Q: What does HSE06 on r2SCAN geometries give for an In atom (bonded to 4 O; 3.60 Å from the defect) at an O vacancy holding one H (charge -1; as H on metal; the missing O was bonded to 3 In and 1 Ga; nearest metals In at 2.1 Å, In at 2.2 Å, Ga at 2.5 Å, In at 2.7 Å and In at 3.6 Å) in amorphous indium gallium oxide with an atomic In:Ga ratio of 3:1 (remark: such values missed their lab check, which had only other elements; a learned potential made the glass; it may ionize in a larger cell; metals trap two of the electrons, and in HSE06 such forms are almost never as stable as charge +1)?
A: The ¹¹⁵In quadrupole coupling C_Q (eQV_zz/h) is 241 MHz.